Computed values

Compound; Space group; Case; Functional; Remark; Result
Al3Rh2; P-3m1; -; PBEsol; -; minimum optical phonon frequency ω_min at the Γ point (imaginary modes negative) 168.6 1/cm
Ba2CuAgCd2S5; Cm; ε_biax = +1.5% in the (001) plane; PBEsol; without LO-TO splitting; highest optical phonon frequency at Γ 298 1/cm